Calculated properties

Q: What does GFN1-xTB (tight binding) give for Al1 Ga5 In2 P8 (space group P3m1, no. 156)?
A: The G$_{VRH}$ is 34.57 GPa, the modulus of elasticity (Hill average) is 89.19 GPa, the second-order elastic constant C$_{11}$ is 118.1 GPa, the second-order elastic constant C$_{12}$ is 48.35 GPa, the second-order elastic constant C$_{13}$ is 38.63 GPa and the second-order elastic constant C$_{33}$ is 151.2 GPa.

Q: What does PET-OMat-S (machine-learned potential) give for Ge1 Nb1 Y1 (space group P4/nmm, no. 129) (remark: doubtful: the cell is unstable against strain in DFT)?
A: The second-order elastic constant C$_{11}$ is 99.87 GPa, the second-order elastic constant C$_{12}$ is 103.6 GPa, the second-order elastic constant C$_{13}$ is 59.47 GPa, the second-order elastic constant C$_{33}$ is 158.1 GPa and the second-order elastic constant C$_{44}$ is 52.22 GPa.

Task: estimate the optB88-vdW result for Ir1 Rb1 S2 (space group R$\bar{3}$m, no. 166).
Answer: lowest zone-center optical phonon frequency (negative if imaginary) 83.83 cm^-1

Task: estimate the PET-OMAD-S (machine-learned potential) result for BeZn3SeTe3 (space group Cm).
Answer: formation energy per atom -0.43 eV per atom